| Compound | Symmetry | System | Theory | Remark | Threshold energy hν for an absorption coefficient of 1 per micron [eV] |
|---|---|---|---|---|---|
| Mg3ZnTe4 | I-42m | - | r²SCAN+rVV10 with independent particles and G0W0's gap, where absorption reaches 1 per μm | - | 3.69 |
| perovskite neodymium gallate | - | gap: HSE06, wavelength: 589, thickness: 500 | r²SCAN with independent particles and HSE06's gap, where absorption reaches 1 per μm | by direct transitions alone, 0.11 eV above the indirect gap | 5.71 |